DFT results

[r²SCAN] CoNi3Si4 (Pm): net spin moment = 0.00 μ_B/atom
[r²SCAN] Mg2NbN3 (P21/c): net spin moment = 0.00 μ_B/atom
[r²SCAN] Li4BeF6 (P-1): net spin moment = 0.00 μ_B/atom
[r²SCAN+rVV10] walstromite (BaCa2Si3O9): net spin moment = 0.00 μ_B/atom
[r²SCAN] EuCu2O4 (I41/a): net spin moment = 1.00 μ_B/atom
[r²SCAN] Cd3In2Se6 (R3): net spin moment = 0.00 μ_B/atom
[r²SCAN] CaAl2O4 (C2221): net spin moment = 0.00 μ_B/atom
[r²SCAN] YNi5Zn7 (Imm2): net spin moment = 0.00 μ_B/atom
[r²SCAN] Ni3(O2)4 (R-3): net spin moment = 0.11 μ_B/atom
[r²SCAN] Y6Ni2Rh (Immm): net spin moment = 0.00 μ_B/atom
[HSE06] Cs2Ti4O9 (C2/m): net spin moment = 0.00 μ_B/atom
[r²SCAN] Eu2MgH6 (P-3m1): net spin moment = 1.56 μ_B/atom
[r²SCAN] Mn2RuSi (F-43m): net spin moment = 0.00 μ_B/atom
[r²SCAN] Ni2PtAl3 (P4/mmm): net spin moment = 0.00 μ_B/atom
[r²SCAN+rVV10] BiGaSe3 (P21/m): net spin moment = 0.00 μ_B/atom
[r²SCAN+rVV10] La3SiTe2 (Fddd): net spin moment = 0.00 μ_B/atom
[r²SCAN+rVV10] SrLaPd (Pnma): net spin moment = 0.00 μ_B/atom
[r²SCAN] BiTi8O7 (Cmmm) (remark: the magnetic order is undecided): net spin moment = 0.00 μ_B/atom
[r²SCAN] Li4AgF5 (R-3m): net spin moment = 0.00 μ_B/atom
[HSE06] pyrochlore Sm2Zr2O7 (remark: 4f moments left out): net spin moment = 0.00 μ_B/atom
[r²SCAN] Mn4Fe3 (P1): net spin moment = 1.24 μ_B/atom
[r²SCAN] CuGaSeS (I212121): net spin moment = 0.00 μ_B/atom
[r²SCAN+rVV10] AlSiO3(OH) (P21/c): net spin moment = 0.00 μ_B/atom
[r²SCAN] ErMoB4 (Pbam) (remark: 4f moments left out): net spin moment = 0.00 μ_B/atom